r²SCAN run on francium platinum telluride Fr2PtTe2 (Immm, No. 71), neutral Fr monovacancy, 35-atom supercell finished: average outward relaxation of the first-neighbor shell around the defect = -0.048 Å, maximum atomic displacement in the host lattice = 0.554 Å
r²SCAN run on ordered Si0.5Ge0.375Sn0.125 (Pmm2, No. 25), neutral Sn monovacancy, 32-atom supercell finished: average outward relaxation of the first-neighbor shell around the defect = -0.373 Å, maximum atomic displacement in the host lattice = 0.632 Å
GGA-PBEsol run on uranium iridium silicide UIrSi3 (I4mm, No. 107), neutral U monovacancy, 25-atom supercell finished: average outward relaxation of the first-neighbor shell around the defect = -0.019 Å, maximum atomic displacement in the host lattice = 0.083 Å
r²SCAN run on MgCd6Se6Te (R3m), neutral Cd vacancy (site 6 of 6), 42-atom cell finished: average outward relaxation of the first-neighbor shell around the defect = -0.139 Å, maximum atomic displacement in the host lattice = 0.203 Å
r²SCAN run on Rb2TeBr4I2 (I4/m, No. 87), neutral I monovacancy, 36-atom supercell finished: average outward relaxation of the first-neighbor shell around the defect = -0.215 Å, maximum atomic displacement in the host lattice = 0.215 Å
r²SCAN run on ordered CaIrGe0.5Si0.5 (P4mm, No. 99), neutral Ca monovacancy (14-fold site), 24-atom supercell finished: average outward relaxation of the first-neighbor shell around the defect = -0.021 Å, maximum atomic displacement in the host lattice = 0.119 Å
r²SCAN run on mercury thallium tin iodide HgTl2SnI4 (C2/m, No. 12), neutral Sn-on-I antisite defect (4-fold site), 24-atom supercell finished: average outward relaxation of the first-neighbor shell around the defect = 0.218 Å, maximum atomic displacement in the host lattice = 1.507 Å
r²SCAN run on V2Ru5Ir intermetallic (Amm2, No. 38), neutral Ru-on-vanadium antisite defect (site 2 of 2), 32-atom supercell finished: average outward relaxation of the first-neighbor shell around the defect = 0.006 Å, maximum atomic displacement in the host lattice = 0.035 Å
r²SCAN run on Sr3In2As4 (C2/m), neutral Sr vacancy (10-fold site), 27-atom cell finished: average outward relaxation of the first-neighbor shell around the defect = 0.041 Å, maximum atomic displacement in the host lattice = 0.135 Å
r²SCAN run on Ti6NO (P-31c, No. 163), neutral O monovacancy, 64-atom supercell finished: average outward relaxation of the first-neighbor shell around the defect = 0.019 Å, maximum atomic displacement in the host lattice = 0.025 Å
r²SCAN run on Ta3W4 intermetallic (I4/mmm, No. 139), neutral Ta monovacancy (8-fold site), 35-atom supercell finished: average outward relaxation of the first-neighbor shell around the defect = -0.043 Å, maximum atomic displacement in the host lattice = 0.044 Å
r²SCAN+D3(BJ) run on ordered TiMoS2.5Se1.5 (P3m1, No. 156), neutral S monovacancy (site 4 of 5), 36-atom supercell finished: average outward relaxation of the first-neighbor shell around the defect = 0.053 Å, maximum atomic displacement in the host lattice = 0.159 Å